DFT results

r2SCAN predicts that LiGaSiO4(010) (Pna2_1) (outermost layer Li (out of LiGa), subsurface O, SiO2, O, Ga (out of LiGa) and LiGa) has a surface energy of 1.13 J/m².
r2SCAN gives NaSr3TaO6(01-12) (R-3c) (outermost layer half a layer of NaSr, subsurface O) a surface energy of 1.11 J/m².
r2SCAN gives the (001) surface plane of bismuth oxytelluride (Bi2O2Te) (I4/mmm) (outermost layer half a layer of Te, subsurface Bi) a surface energy of 0.44 J/m².
r2SCAN predicts that the (100) surface plane of luberoite (Pt5Se4) (outermost layer Se, subsurface Pt) has a surface energy of 0.96 J/m².